[r2SCAN+rVV10] Ru(0001), with a quarter layer of O in hcp hollows (2×2), N atom (in C2H6N; bonded to 2 C, and to 2 Ru of the surface) of the adsorbed product of the step SiMe3(NMe2) → SiMe3* + NMe2*, coverage 0.99 per nm² (remark: the product may have lower forms): distance from N to its nearest bonded C neighbour = 1.46 angstrom, maximum bond distance r_max(N–C) = 1.47 angstrom, length of the shortest bond from nitrogen to surface ruthenium = 2.13 angstrom, longest N–Ru bond length to the surface = 2.14 angstrom, height along the surface normal, measured from the adsorbate-free slab's topmost heavy atom = 0.6 angstrom
[r2SCAN+rVV10] a-HfO2 functionalized with OH at 6.7 groups/nm², N atom (bonded to 2 C) of intact adsorbed 1,2,4-triazole, areal coverage of 0.84 per square nanometer (remark: one small patch, and a learned potential made the glass): distance from N to its nearest bonded C neighbour = 1.33 angstrom, maximum bond distance r_max(N–C) = 1.35 angstrom, height along the surface normal, measured from the adsorbate-free slab's topmost heavy atom = -0.4 angstrom
[r2SCAN+rVV10] (101)-oriented α-cristobalite SiO2 with a single-silanol surface concentration of 4.9 × 10¹⁴ cm⁻², N atom (in C4H12N2Si; bonded to 2 C and Si; accepting an H bond from O) of the adsorbed product of the step O-SiH(NMe2)2* + H → O-Si(NMe2)2* + H2 (earlier: SiH(NMe2)3 binds at O-H and loses NMe2 as HNMe2), areal coverage of 0.61 per square nanometer (remark: the product may have lower forms): distance from N to its nearest bonded C neighbour = 1.46 angstrom, maximum bond distance r_max(N–C) = 1.47 angstrom, bonded N–Si distance = 1.77 angstrom, H···acceptor distance of the hydrogen bond accepted from O = 1.63 angstrom, height along the surface normal, measured from the adsorbate-free slab's topmost heavy atom = 1.7 angstrom